Calculated properties

Compound & Case & Method & Remark & Local magnetic moment on the Ni solute [μB] \\
\hline
Ni at the Σ5 (310)[001] symmetric tilt grain boundary of Rh (fcc) & sitting substitutionally on Rh positions, solute excess counted as 1.09 solute atoms per nm² & DFT (PBEsol) & the functionals differ on the solute's moment & 0.00 \\